| Compound | Symmetry | System | Functional | Remark | Result |
|---|---|---|---|---|---|
| LuScGe2O7 | C2 | - | PBEsol | - | G_Hill 48.11 GPa; E_Hill 129.3 GPa; ν_VRH 0.344; longitudinal sound speed in the polycrystalline material 6.013 km/s; polycrystalline transverse sound velocity 2.932 km/s |
| tetragonal Sn1 Ta2 | I4/mmm | - | r2SCAN+rVV10 | - | electronic DOS in a window of about ±0.2 eV centered on the Fermi energy 0.388 states/eV per atom; ⟨v_F⟩ 5.463 10⁵ m/s |
| trigonal Ga2 In1 P1 Sb2 | P3m1 | at 6 GPa | r2SCAN | - | lattice constant a 4.138 Å; c-axis length 10.32 Å; mass density 5.738 g/cc; average nearest-neighbor distance ⟨d_NN⟩ 2.482 Å; shortest Sb–neighbor distance in the first coordination shell 2.557 Å; distance from antimony to the furthest atom in its first coordination sphere 2.718 Å |
| rhombohedral B1 In1 P1 Sb1 | R3m | -1.5% uniaxial strain along [0001] | r2SCAN | - | theoretical E_gap 0.72 eV |
| tetragonal In1 Ti1 Zr1 | I4mm | - | PBEsol | - | basal-plane ρλ 11.99 10⁻¹⁶ Ω m²; ρ_0λ along c 55.49 10⁻¹⁶ Ω m² |
| tetragonal Al1 Ga4 In1 Ni6 | I4/mmm | - | HSE06 | - | minimum optical phonon frequency ω_min at the Γ point (imaginary modes negative) 71.86 cm⁻¹ |
| orthorhombic Ca1 O6 Sr1 Ti2 | Imm2 | - | HSE06 | - | theoretical min. direct gap 3.807 eV |
| rhombohedral Bi2 S2 Se1 | R-3m | - | r2SCAN+D3(BJ) | without LO-TO splitting | highest Γ-point phonon frequency 260 cm⁻¹ |
| La2YO3 | P-3m1 | +2.4% biaxial strain in the (0001) plane | r2SCAN | - | minimum optical phonon frequency ω_min at the Γ point (imaginary modes negative) 105.1 cm⁻¹ |
| ZrCoNiSi2 | I-4m2 | +1% uniaxial strain along [001] | OFR2 | - | volume 13.4 Å³/atom |
| HfTiSn | I4mm | - | PBEsol | - | enthalpy of formation -0.36 eV/atom |
| BaCu2TiTe3Se | P1 | - | rev-vdW-DF2 | - | directionally averaged hole effective mass (harmonic mean) 0.418 m0 |
| magnesium aluminate spinel | Fd-3m | -2% biaxial strain in the (110) plane | DSH | - | theoretical min. direct gap 9.198 eV |
| hexagonal Hf1 N3 V2 | P-6m2 | - | MS2 | - | enthalpy of formation -1.27 eV/atom |
| monoclinic Ag2 Si1 Te3 | C2/c | - | PBEsol | - | enthalpy of formation 0.10 eV/atom |
| tetragonal Sb1 Te1 Y2 | P4/mmm | on the lattice of In2SbTe | PET-OMAD-S (machine-learned potential) | without LO-TO splitting | highest Γ-point phonon frequency 184 cm⁻¹ |
| ZnHfO3 | R-3 | - | HSE06+BSE | - | refractive index at 589 nm including excitonic effects 2.164 |
| monoclinic Ge1 In2 Se4 Sn1 | P2/m | - | MACE-MPA-0 (machine-learned potential) | - | volume 25.7 Å³/atom |
| orthorhombic Au2 Ga1 La1 Zn1 | F222 | - | optB88-vdW | doubtful: it relaxed to a cell whose proportions differ from the given one's by over 8% | electronic DOS in a window of about ±0.4 eV centered on the Fermi energy 0.607 states/eV per atom |
| orthorhombic Si1 V1 | Pnma | - | r2SCAN+rVV10 | - | electronic DOS in a window of about ±0.2 eV centered on the Fermi energy 0.754 states/eV per atom |
| trigonal Lu1 Rb2 S4 Sc1 | P-3m1 | - | PBEsol | - | average electron effective mass 0.69 m0 |
| orthorhombic Ba3 O7 Sr4 | Immm | - | PBEsol0+SOC | - | theoretical E_gap 4.41 eV |
| orthorhombic Rh2 W1 | Immm | - | PBEsol | - | electronic DOS in a window of about ±0.2 eV centered on the Fermi energy 0.978 states/eV per atom; ⟨v_F⟩ 3.964 10⁵ m/s; G_Hill 143.2 GPa; E_Hill 372.9 GPa; ħω_p (directional average) 6.401 eV; ρ_0λ averaged over transport directions 6.535 10⁻¹⁶ Ω m² |
| rhombohedral Al4 In1 P3 Sb2 | R3m | - | AM05 | doubtful: it includes the strain energy of another functional's geometry | enthalpy of formation -0.24 eV/atom |